Simulation summary

| Compound | Case | Functional | Remark | log10(R_W(110)/R_Si3N4) for uptake at 150 °C | log10(R_W(110)/R_Si3N4) for uptake at 250 °C | log10(R_W(110)/R_Si3N4) for uptake at 350 °C |
|---|---|---|---|---|---|---|
| bare W(110) versus amorphous Si3N4 with 4.3 NH2 and 4.3 NH per nm² | initial uptake of tetrakis(dimethylamido)hafnium after the inhibitor (dimethylamino)trimethylsilane (100 Pa; a full layer wherever it stays), precursor at 10 Pa | transition-state theory on rev-vdW-DF2//r²SCAN+rVV10 (no better than guessing on published processes) | this method missed its lab check on sticking probabilities; first steps on ideal surfaces, not a film's selectivity; one patch of a glass that a learned potential made; the slab has a lower form; this approach missed its lab check on selectivity; uptake on W(110) may be too high | -11.0 | -8.9 | -7.5 |